Simulation summary

Calculations on Po3TeSe8 (C2) with HSE06+D3(BJ) yield a heat of formation of -0.05 eV per atom.
Calculations on InAl<sub>2</sub>P<sub>2</sub>Sb (Cm) with HSE06 yield a heat of formation of -0.39 eV per atom.
Calculations on CsAuSe<sub>3</sub> (C2/c) with PBEsol yield a heat of formation of -0.47 eV per atom.
Calculations on In<sub>4</sub>Ga<sub>2</sub>P<sub>3</sub>As<sub>3</sub> (P3m1) with LDA yield a heat of formation of -0.23 eV per atom.
Calculations on CsRbZnSe (F-43m) with PBEsol+D3(BJ) yield a heat of formation of -0.53 eV per atom.
With LDA, we obtain for Sc2GeS4 (R-3m) a heat of formation of -0.93 eV per atom.
With r2SCAN, we obtain for Ca2LaTaO6 (P21/c) a heat of formation of -3.38 eV per atom.
With TM, we obtain for Mg<sub>3</sub>BeSTe<sub>3</sub> (R3m) a heat of formation of -0.80 eV per atom.
Calculations on ErNbSi (P4/nmm) with PBEsol yield a heat of formation of -0.60 eV per atom.
With HSE06, we obtain for YSc<sub>2</sub>Ni<sub>3</sub> (P4/mmm) (remark: doubtful: it includes the strain energy of another functional's geometry) a heat of formation of -0.45 eV per atom.
Calculations on NbAu<sub>2</sub>Ag (P4/mmm) with HSE06 yield a heat of formation of -0.08 eV per atom.
With PBEsol, we obtain for Cu2AlInSeSTe2 (P1) a heat of formation of -0.38 eV per atom.